Task: estimate the a photodiode's simulation (drift-diffusion, with HSE06's gap and AMSET on r²SCAN's bands) result for GeAs2S (space group Pmn2_1) (wavelength: 670, thickness: 2500, diameter: 30, bias: 5, gap: HSE06, bands: semilocal).
Answer: photodiode 3 dB bandwidth 8.78 GHz, photodiode quantum efficiency (QE) at 670 nm 100 %, product of 3 dB bandwidth and QE 8.78 GHz and saturation current density J_sat 776.5 A/cm²

Q: What does a photodiode's simulation (drift-diffusion, with G0W0's gap and AMSET on r²SCAN's bands) give for YCdSnSbO7 (space group Imma) (wavelength: 248, thickness: 2000, diameter: 50, bias: 3, gap: G0W0, bands: semilocal)?
A: The photodiode 3 dB bandwidth is 2.64 GHz, the photodiode quantum efficiency (QE) at 248 nm is 96 %, the product of 3 dB bandwidth and QE is 2.55 GHz and the saturation current density J_sat is 298.1 A/cm².

Task: estimate the a photodiode's simulation (drift-diffusion, with HSE06's gap and carriers and r²SCAN+rVV10's spectrum) result for RhIrSe3 (space group R-3) (wavelength: 980, thickness: 1500, diameter: 20, bias: 2, gap: HSE06, bands: hse06).
Answer: photodiode 3 dB bandwidth 20.12 GHz, photodiode quantum efficiency (QE) at 980 nm 100 %, product of 3 dB bandwidth and QE 20.09 GHz and saturation current density J_sat 2694.1 A/cm²

Task: estimate the a photodiode's simulation (drift-diffusion, with HSE06's gap and AMSET on r²SCAN's bands) result for SrLaGa3O7 (space group Cmm2) (wavelength: 193, thickness: 1200, diameter: 40, bias: 3, gap: HSE06, bands: semilocal).
Answer: photodiode 3 dB bandwidth 7.95 GHz, photodiode quantum efficiency (QE) at 193 nm 100 %, product of 3 dB bandwidth and QE 7.95 GHz and saturation current density J_sat 1142.6 A/cm²

Task: estimate the a photodiode's simulation (drift-diffusion, with HSE06's gap and carriers and r²SCAN+rVV10's spectrum) result for BiInSe3 (space group R3m).
Answer: photodiode 3 dB bandwidth 12.58 GHz, product of 3 dB bandwidth and QE 12.02 GHz, saturation current density J_sat 7663.4 A/cm² and photodiode quantum efficiency (QE) at 850 nm 96 %

Task: estimate the a photodiode's simulation (drift-diffusion, with HSE06's gap and AMSET on r²SCAN's bands) result for MgGa2Te4 (space group I-4) (wavelength: 430, thickness: 400, diameter: 20, bias: 0.8, gap: HSE06, bands: semilocal).
Answer: photodiode 3 dB bandwidth 27.85 GHz, photodiode quantum efficiency (QE) at 430 nm 100 %, product of 3 dB bandwidth and QE 27.85 GHz and saturation current density J_sat 3598.5 A/cm²

Task: estimate the a photodiode's simulation (drift-diffusion, with HSE06's gap and AMSET on r²SCAN's bands) result for ThSb2O7 (space group Imma) (wavelength: 248, thickness: 2000, diameter: 80, bias: 5, gap: HSE06, bands: semilocal).
Answer: photodiode 3 dB bandwidth 3.09 GHz, photodiode quantum efficiency (QE) at 248 nm 100 %, product of 3 dB bandwidth and QE 3.09 GHz and saturation current density J_sat 357.3 A/cm²

Task: estimate the a photodiode's simulation (drift-diffusion, with HSE06's gap and AMSET on r²SCAN's bands) result for AlHCl2 (space group Immm) (wavelength: 193, thickness: 2000, diameter: 80, bias: 5, gap: HSE06, bands: semilocal).
Answer: photodiode 3 dB bandwidth 1.02 GHz, photodiode quantum efficiency (QE) at 193 nm 100 %, product of 3 dB bandwidth and QE 1.02 GHz and saturation current density J_sat 71.6 A/cm²

Task: estimate the a photodiode's simulation (drift-diffusion, with HSE06's gap and AMSET on r²SCAN's bands) result for SrCa2GeS4 (space group Cm) (wavelength: 580, thickness: 500, diameter: 5, bias: 0, gap: HSE06, bands: semilocal).
Answer: photodiode 3 dB bandwidth 25.00 GHz, photodiode quantum efficiency (QE) at 580 nm 65 %, product of 3 dB bandwidth and QE 16.34 GHz and saturation current density J_sat 7444.6 A/cm²

Task: estimate the a photodiode's simulation (drift-diffusion, with HSE06's gap and AMSET on r²SCAN's bands) result for LuYGaSbO7 (space group P4_122).
Answer: photodiode 3 dB bandwidth 1.02 GHz, product of 3 dB bandwidth and QE 0.40 GHz, saturation current density J_sat 383.7 A/cm² and photodiode quantum efficiency (QE) at 248 nm 39 %

Task: estimate the a photodiode's simulation (drift-diffusion, with HSE06's gap and carriers and r²SCAN's spectrum) result for Y2CS (space group P63/mmc) (wavelength: 850, thickness: 600, diameter: 5, bias: 1.2, gap: HSE06, bands: hse06).
Answer: photodiode 3 dB bandwidth 36.80 GHz, photodiode quantum efficiency (QE) at 850 nm 100 %, product of 3 dB bandwidth and QE 36.77 GHz and saturation current density J_sat 14746.5 A/cm²

Task: estimate the a photodiode's simulation (drift-diffusion, with HSE06's gap and AMSET on r²SCAN's bands) result for SiS2 (space group P4_2/mcm) (wavelength: 248, thickness: 2000, diameter: 50, bias: 3, gap: HSE06, bands: semilocal).
Answer: photodiode 3 dB bandwidth 5.77 GHz, photodiode quantum efficiency (QE) at 248 nm 97 %, product of 3 dB bandwidth and QE 5.62 GHz and saturation current density J_sat 410.5 A/cm²